Calculated properties

* ordered Mg0.5Cd0.25Zn0.25O (P3m1, No. 156): PBE mean electron mass 0.24 m_e
* ferroelectric NaNO2, (100) facet, slab thickness = 3.5 Å: PET-OMat-S+D3(BJ) (machine-learned potential) surface energy 0.29 J/m2
* ZnMnTe2 (R3m, No. 160), (11-20) facet, slab thickness = 4.3 Å: PBEsol (remark: not the ground state) electron affinity 4.26 eV
* ZrTiSi4 (F222), (110) surface, 8.5 Å film: LDA density of states within about 0.2 eV of the Fermi level 0.619 states/eV per atom
* FeNbSb half-Heusler, neutral antimony-on-iron antisite, 24-site supercell, all Δμ = 0 relative to the elemental phases: PBEsol defect formation energy 8.04 eV
* β-Si3N4: HSE06 computed widest gap near the Fermi level 5.777 eV, computed gap between filled and empty levels 5.777 eV; vs lab value: Si3N4 (amorphous): band gap = 5.0 eV (stoichiometric)
* ordered Ge0.5Si0.5O2 (Cmmm, No. 65), (010) facet, slab thickness = 15.3 Å: r2SCAN ionization energy 8.02 eV
* B1 InN, neutral indium interstitial, in the indium-rich limit, using a cell of 32 atoms: revPBE (remark: doubtful: it includes the strain energy of another functional's geometry) defect formation energy 11.14 eV